| Crystal | System | Method | ¹⁷O isotropic hyperfine coupling constant [MHz] | A_dip(¹⁷O) (A∥ = A_iso + 2A_dip) [MHz] | net unpaired spin inside the atomic Voronoi polyhedron [electrons] | s-orbital spin population in the atom's PAW sphere [electrons] | p contribution to the site's PAW-sphere spin magnetisation [electrons] |
|---|---|---|---|---|---|---|---|
| monoclinic hafnium dioxide | complex of Sr incorporated on the Hf sublattice and an interstitial Cu atom, charge 0, spin 1/2, about C1 symmetry, nucleus: O with 1 Cu at 1.93 Å and 3 Hf at 2.12 to 2.21 Å, 1.93 Å from the atom with the most spin | HSE06 | -40.9 | -16.4 | 0.090 | 0.005 | 0.077 |